Computed values

Compound & System & Functional & Remark & Result \\
\hline
atomic F adsorbed on Ni-terminated δ-Ni2Si(100) (axes b < a < c) & - & rev-vdW-DF2 & - & closest F(ads)–Si(surf) contact 1.65 angstrom \\
F2 adsorbed on Si0.5Ge0.5(100)-(2×1), with one H on each dimer atom & coverage 0.82 per nm², reacted: split into 2 × F (on Si), 1 F-F bond opened & r²SCAN+rVV10 & one random arrangement of the alloy & shortest bond length between an F atom of the adsorbate and an Si atom of the surface 1.60 angstrom \\
atomic F on Si-precovered Ru(0001) (15.7 Si/nm²) & supercell area of 1.02 nm² & rev-vdW-DF2 & the layer is metastable & closest F(ads)–Si(surf) contact 1.62 angstrom \\
atomic F adsorbed on Si-terminated C49-TiSi2(021) (axes a < c < b) & - & rev-vdW-DF2 & - & closest F(ads)–Si(surf) contact 1.72 angstrom; closest F(ads)–Ti(surf) contact 2.27 angstrom \\